Crystal & Space group & Method & Remark & TO phonon at Γ [cm⁻¹] & experiment \\
\hline
rock-salt silver fluoride & Fm$\bar{3}$m, No. 225 & r2SCAN+D3 & - & 202 & zone-centre TO phonon = 176 cm⁻¹ (low temperature) \\
alpha-calcium fluoride & - & r2SCAN+D4 & - & 266 & zone-centre TO phonon = 257 cm⁻¹ (fluorite) \\
rock-salt CaSe & Fm-3m & rVV10 & - & 175 & zone-centre TO phonon = 168 cm⁻¹ \\
monoclinic bismuth manganite & C2/c, No. 15 & BLYP & the highest polar mode's & 559 & - \\
beta-MnS & F-43m & revTPSS & - & 287 & - \\
monoclinic zirconium trisulfide (ZrS$_{3}$) & P2$_{1}$/m, No. 11 & HSEsol & the highest polar mode's & 554 & - \\
rhombohedral tetracesium lead hexabromide & - & HSEsol & the highest polar mode's & 106 & - \\
w-aluminum nitride & - & PBE+D3 & the highest polar mode's & 668 & zone-centre TO phonon = 672 cm⁻¹ (wurtzite, E1 (E perpendicular to c)) \\
geikielite (magnesium titanate) & - & r2SCANh & the highest polar mode's & 728 & - \\
1T-zirconium disulfide & - & RPBE & it relaxed far from the starting structure; the highest polar mode's & 317 & - \\
indium monotelluride-II & - & LDA & - & 92.9 & - \\
rock-salt potassium chloride & Fm$\bar{3}$m, No. 225 & LAK & - & 162 & zone-centre TO phonon = 143 cm⁻¹ (NaCl structure, 298 K, IR reflectivity analysis) \\
cubic magnesium silicide (Mg$_{2}$Si) & Fm$\bar{3}$m, No. 225 & r2SCAN & - & 284 & zone-centre TO phonon = 267 cm⁻¹ (fluorite, infrared-active F1u mode) \\
B2 cesium chloride & - & optB86b-vdW & - & 102 & zone-centre TO phonon = 99 cm⁻¹ (infrared reflectivity oscillator fit) \\
matlockite-type bismuth oxyiodide & - & PBEsol & the highest polar mode's & 437 & - \\
zinc-blende gallium nitride & - & vdW-DF-cx & - & 534 & zone-centre TO phonon = 552 cm⁻¹ (cubic, 298 K, Raman scattering) \\
tetragonal barium tungstate & - & r2SCAN+D3 & the highest polar mode's & 814 & - \\
periclase (magnesium oxide) & - & vdW-DF-cx & - & 385 & zone-centre TO phonon = 401 cm⁻¹ (cubic) \\
zinc-blende InSb & F-43m & PET-OMAD, harmonic, on a structure that the potential relaxed and DFT didn't & - & 175 & zone-centre TO phonon = 185 cm⁻¹ (cubic) \\
3C-silicon carbide & - & revTPSS & - & 785 & zone-centre TO phonon = 793 cm⁻¹ (3C (zincblende), inelastic X-ray scattering) \\
scheelite-type CaMoO4 & I41/a & r2SCAN+D3 & the highest polar mode's & 800 & - \\
double perovskite barium magnesium tungstate & Fm$\bar{3}$m, No. 225 & PBE+U & the highest polar mode's & 569 & - \\
orthorhombic potassium sulfate (K$_{2}$SO$_{4}$) & Pnma, No. 62 & BLYP & the highest polar mode's & 1065 & - \\
ZnTe & F-43m & AM05 & - & 177 & zone-centre TO phonon = 177 cm⁻¹ (sphalerite) \\